Simulation summary

near-interface N–H complex (N on the Si site) in Al2O3/Si(001), 3.5 Å deep in Si, interface 1, top Al2O3/Si(001) interface
functional: hybrid DFT (HSE06)
remark: one site in one model; this method missed its lab check
isotropic Si-29 hyperfine coupling constant of the atom with the largest spin density, charge state +1: -96.6 MHz